Computed values

## hexagonal Sb4Zr5 in P63/mcm, hexagonal, P substitutional on Sb (8-fold site), on 1 of 16 sublattice sites
GGA-PBEsol results
density of states within about 0.4 eV of the Fermi energy: 0.567 states/eV per atom

## tetragonal Sb2Sr2Te in I4/mmm, tetragonal
PBEsol+D3(BJ) results
remark: doubtful
density of states within about 0.2 eV of the Fermi energy: 0.149 states/eV per atom

## Cs2Ag2TiTe4 in P2
GGA-PBEsol results
average electron effective mass: 0.73 m_0

## tetragonal NWZr in P4/nmm, tetragonal, neutral vacant N site, 24-atom supercell
HSE06 results
density of states within about 0.4 eV of the Fermi energy: 0.564 states/eV per atom

## Hf5NbFe4 in P4/mmm, (110) surface, 8.8 Å film
GGA-PBEsol results
surface energy σ: 2.30 J m⁻²

## monoclinic Ni2Te3V in P21/m, monoclinic
r²SCAN results
remark: doubtful: it includes the strain energy of another functional's geometry
ΔE_f: -0.34 eV atom⁻¹

## rhombohedral ordered Ga0.4Al0.6 (10-11) in R-3m, rhombohedral, slab thickness = 10.0 Å
GGA-PBEsol results
surface energy σ: 0.85 J m⁻²

## tetragonal GaNiV (110) in I4mm, tetragonal, slab thickness = 7.5 Å
GGA-PBEsol results
electron work function: 4.50 eV